{"formula": "TiCuAl", "sg": "P-6m2, #187", "case": "neutral point defect Cu_Al, 36-atom supercell, referenced to the pure elements", "xc": "PET-MAD-S 1.6 (machine-learned potential)", "defect formation enthalpy ΔH_f [eV]": 0.76}
{"formula": "Y2Sc2GaN5", "sg": "R-3m, #166", "case": "neutral point defect Va_Y, 30-atom supercell, referenced to the pure elements", "xc": "LDA", "remark": "doubtful: it includes the strain energy of another functional's geometry", "defect formation enthalpy ΔH_f [eV]": 9.18}
{"formula": "RhCo2Al3", "sg": "P4/mmm, #123", "case": "neutral point defect Va_Rh, 24-atom supercell, referenced to the pure elements", "xc": "PBEsol", "defect formation enthalpy ΔH_f [eV]": 2.40}
{"formula": "H2MnAsO5", "sg": "C2/c, #15", "case": "neutral point defect Va_As, 36-atom supercell, referenced to the pure elements", "xc": "PBEsol", "remark": "not the ground state", "defect formation enthalpy ΔH_f [eV]": 6.79}